Calculations on the (11-20) surface of PtPd<sub>5</sub> (#187) (4.1 Å thick film) with DFT-HSE06 yield a work function of 4.72 eV. Calculations on a Pt-for-Al substitution in 2H-CuAlO<sub>2</sub> (1/8 substitution) with DFT-r2SCAN yield a lattice constant a of 2.892 Å, a lattice constant c of 11.34 Å, a mean distance from the doped site to its 6 nearest neighbours of 2.074 Å and a change in volume per atom of 3.760 %. Calculations on Zr2Co2Ga (C2/m) with BEEF-vdW yield a calculated band gap of 0.00 eV. With DFT-HSE06, we obtain for the (100) surface of ordered ZnSe<sub>0.2</sub>Te<sub>0.8</sub> (#119) (4.2 Å thick film) an ionization potential of 5.91 eV. With DFT-PBEsol, we obtain for neutral H at an interstitial site in CsUTiTe<sub>5</sub> (#51) (32-atom supercell) a largest shift of a host atom of 0.267 Å. With BEEF-vdW, we obtain for the (010) surface of Pd4CuSn (C2/m) (8.6 Å film) a work function of 4.72 eV. With DFT-r2SCAN, we obtain for ordered CuCNTe<sub>0.5</sub>S<sub>0.5</sub> (#6) a hole mass (harmonic mean over directions) of 0.465 m_e. With HSEsol, we obtain for a neutral P vacancy (site 2 of 3) in Nb8As3P5 (Cmm2) (32-atom cell) a density of states within about 0.4 eV of the Fermi level of 0.255 states/eV per atom. Calculations on the (100) surface of TiIn<sub>2</sub> (#65) (8.5 Å thick film) with v2-sregTM yield a work function of 4.32 eV. With DFT-PBEsol, we obtain for the (100) surface of NdAuSb2 (P4/nmm) (6.6 Å film) a density of states within about 0.2 eV of the Fermi level of 1.496 states/eV per atom, a spin polarisation near the Fermi level of 58.02 % and a largest spin moment on one atom of 3.341 μB. Calculations on Se substituting for Te (next to 2 Cd and 2 Mg) in MgCd2STe2 (Cm) (1 in 12) with DFT-PBEsol yield a substitution energy of -0.56 eV. With vdW-DF-cx, we obtain for a Ge-for-Bi substitution (site 3 of 4) in Bi<sub>4</sub>Sb<sub>2</sub>S<sub>2</sub>Te<sub>7</sub> (#1) (1/8 substitution) (remark: doubtful: it includes the strain energy of another functional's geometry) a substitution energy of 0.63 eV. With SOGGA, we obtain for a neutral strontium self-interstitial in AuSr$_{6}$N (C2/m, No. 12) (relative to the pure elements, supercell of 32 atoms) (remark: doubtful: it includes the strain energy of another functional's geometry) a defect formation energy of 1.34 eV. Calculations on a neutral Au self-interstitial in SrAuF<sub>4</sub> (#140) (24-site supercell, all Δμ = 0 relative to the elemental phases) with DFT-r2SCAN (remark: doubtful) yield a defect formation energy of 1.21 eV. With TPSS, we obtain for ordered OsSi<sub>0.5</sub>Ge<sub>0.5</sub> (#4) (remark: doubtful) a hole mass (harmonic mean over directions) of 1.209 m_e. With DFT-PBEsol, we obtain for the (101) surface of YAuBi<sub>2</sub> (#129) (8.3 Å thick film) a density of states within about 0.2 eV of the Fermi level of 0.495 states/eV per atom. With DFT-r2SCAN, we obtain for a neutral Ru vacancy (next to 6 Ru and 8 Ta) in Ta3Ru4Cu (Pmmm) (32-atom cell) a density of states within about 0.4 eV of the Fermi level of 0.380 states/eV per atom. With DD-r2SCANH, we obtain for a Zn-for-vanadium substitution in TaVO<sub>5</sub> (#62) (1/4 substitution) (remark: doubtful) a calculated widest gap near the Fermi level of 1.595 eV. Calculations on the (010) surface of Zr<sub>2</sub>ZnSi (#38) (7.6 Å thick film) with DFT-PBEsol yield a surface energy of 2.27 J/m². With PET-OMat-S (machine-learned potential), we obtain for the (100) surface of ordered In<sub>0.5</sub>Al<sub>0.5</sub>P<sub>0.5</sub>As<sub>0.5</sub> (#31) (6.1 Å thick film) a surface energy of 0.68 J/m². Calculations on the (110) surface of MoRhPt (I4mm) (7.7 Å film) with DFT-r2SCAN yield a work function of 4.87 eV. With r2SCAN+D3(BJ), we obtain for a sheet of CuBiSeTe (R-3m) (1 layer) an electron affinity of 4.48 eV. With r2SCAN+D3(BJ), we obtain for a Zn-for-Tl substitution in Na<sub>2</sub>TlInS<sub>4</sub> (#10) (1/4 substitution) a substitution energy of 0.19 eV. With DFT-PBEsol, we obtain for a (010) film of KLi2Sb (about 14 Å thick (on the ordered crystal's own axes)) an electron affinity of 2.01 eV. Calculations on the (001) surface of TaCo<sub>2</sub>B<sub>4</sub> (#71) (6.2 Å thick film) with r2SCAN+rVV10 yield a density of states within about 0.2 eV of the Fermi level of 0.642 states/eV per atom. With DFT-r2SCAN, we obtain for the (110) surface of SrPSe<sub>3</sub> (#14) (9.2 Å thick film) an ionization potential of 4.86 eV. With DFT-r2SCAN, we obtain for ordered RhAs<sub>0.5</sub>Sb<sub>0.5</sub> (#14) a lattice constant a of 7.487 Å, a lattice constant b of 6.310 Å, a lattice constant c of 5.807 Å, a density of 9.745 g/cm³, a mean distance to the nearest neighbour of 2.492 Å and a β of the conventional cell of 90.19 °. Calculations on a neutral C interstitial in Mg4IrCu (P4/mmm) (24-atom cell, from the pure elements) with DFT-HSE06 (remark: doubtful: it includes the strain energy of another functional's geometry) yield a defect formation energy of 1.90 eV. With DFT-r2SCAN, we obtain for neutral antisite In on the Al sublattice in In<sub>2</sub>AlP<sub>3</sub> (#20) (24-atom supercell) a mean outward shift of the defect site's first shell of neighbours of 0.136 Å and a largest shift of a host atom of 0.143 Å. With PET-OMat-S (machine-learned potential), we obtain for a Mo-for-Al substitution (site 2 of 2) in D022 TiAl<sub>3</sub> (#139) (1/27 substitution) a substitution energy of 1.11 eV. Calculations on a neutral Pt self-interstitial in Ba<sub>2</sub>IrPt<sub>3</sub>Ge<sub>4</sub> (#115) (30-site supercell, all Δμ = 0 relative to the elemental phases) with r2SCAN+SOC (remark: doubtful: it includes the strain energy of another functional's geometry) yield a defect formation energy of 1.22 eV. With DFT (LDA), we obtain for a neutral Ti vacancy in ZrTi<sub>2</sub>In<sub>5</sub> (#139) (32-site supercell, all Δμ = 0 relative to the elemental phases) (remark: doubtful: it includes the strain energy of another functional's geometry) a defect formation energy of 1.22 eV.